Q: What does LC-ωPBE-D3(BJ)/SMD//B3LYP-D4 give for HF attack on SiF3-CH(SiH3)2 (a cluster representing SiC or SiCO) in water leading to Si–C cleavage (3 further explicit waters, etchant at 1 mol/L, an alternative to the lowest path found, associative path) (remark: this method missed its lab check)?
A: The Gibbs energy barrier at 25 °C (largest rise from the reactants or any minimum reached first) is 158.3 kJ/mol.

Task: estimate the HSE06 on r²SCAN+rVV10 geometries result for the wurtzite polymorph of ZnO ((0001) film at -1% biaxial strain, lowest unconstrained path found for polarization reversal in 48 formula units) (remark: not checked against measurements).
Answer: switching barrier 64.0 meV per formula unit

Q: What does optB88-vdW//r²SCAN+rVV10 give for the reaction Ru(EtCp)2 → C14H17Ru* + H* (by C-H scission; Ru(EtCp)2 = bis(ethylcyclopentadienyl)ruthenium) at a full inhibitor layer of butanethiol (bound by BuSH → C4H9S* + ½ H2; 6.1 per nm²) on clean Co(0001) (1.47 nm² cell) (remark: not checked against measurements; a surface atom is drawn up, over an unknown barrier; from a constrained structure, not a true saddle)?
A: The transition-state energy (relative to the separated reactants) is 4.34 eV, the activation barrier (from the adsorbed state) is 5.02 eV and the shift of the transition-state energy by the inhibitor (inhibited less uninhibited surface, each at its best site) is 4.78 eV.

Q: What does scalar-relativistic ωB97M-V give for an isolated system of one neutral argon atom and one neutral xenon atom (lowest electronic state found, spin-unrestricted) (remark: unlike r2SCAN's)?
A: The net number of unpaired spins (1.3 Å apart) is 0.00.

Q: What does r²SCAN+rVV10 give for undoped tetragonal ZrO2 (P42/nmc) with charge-uncompensated vacancies on 1.56% of O sites (clamped to the polar phase's (111) plane at 0% biaxial strain, in its own lowest orientation, Zr32O63 cell) (remark: not checked against measurements)?
A: The shortest edge of the pseudocubic cell is 5.079 Å, the middle edge of the pseudocubic cell is 5.080 Å and the longest edge of the pseudocubic cell is 5.208 Å.

Q: What does r²SCAN+rVV10 give for wurtzite AlN alloyed with Zn and Hf at 16.7% and 16.7% of the cation sites, respectively ((0001) film at +2% biaxial strain, one quasi-random Al32Zn8Hf8N48 cell, single domain) (remark: not checked against measurements)?
A: The piezoelectric constant e33 is 2.72 C/m², the piezoelectric constant e31 is -0.55 C/m², the piezoelectric constant e15 is -0.17 C/m² and the piezoelectric constant e31,f of a clamped film is -2.04 C/m².

Q: What does rev-vdW-DF2 with spin-orbit coupling give for a vertical heterostructure of MoS2, WS2 and MoS2 monolayers stacked AbA CaC AcA from the bottom up (sites lettered from the bottom, anions in capitals, strained to a common lattice) (remark: not checked against measurements)?
A: The share of the conduction band minimum on layer 2 from the bottom is 42 % and the share of the conduction band minimum on layer 3 from the bottom is 35 %.

Task: estimate the ωB97M-V//ωB97X-D3(BJ) result for electron-impact ion-pair formation from gas-phase Ti(NH2) giving Ti⁺ + NH2⁻ (remark: not checked against measurements; unsure, as CCSD(T) disagrees).
Answer: thermochemical threshold energy at 0 K 9.20 eV

Task: estimate the r²SCAN ΔSCF result for the vacancy–F complex (V_Si–F_O) in quartz (silica) (space group #154) (charge +1, atom: Si with 1 F at 1.58 Å and 3 O at 1.61 to 1.62 Å, 1.6 Å from the defect) (remark: such values missed their lab check; the frozen core may make Si's shifts 10 to 20% too large).
Answer: final-state (screening) part of the Si 2p shift (relative to the perfect crystal) 0.16 eV

Q: What does PBE0-D3(BJ)//ωB97X-D3(BJ) give for gaseous Zr(NH2)⁻ (triplet, anion of: amidozirconium) (remark: the singlet is spin-contaminated, so the true gap is probably about twice this)?
A: The electronic energy of the singlet relative to the triplet is 0.22 eV.

Q: What does r²SCAN give for zb-GaN:Mg,Zr with Mg on 4.17% and Zr on 4.17% of cation sites (stress-free, one quasi-random Ga44Mg2Zr2N48 cell) (remark: not checked against measurements)?
A: The lattice constant a is 4.528 Å.

Task: estimate the r²SCAN result for a substitutional As impurity at the S site in zinc blende cadmium sulfide (remark: this charge state isn't settled).
Answer: Bader charge of the As atom (defect charge +1) -0.30 e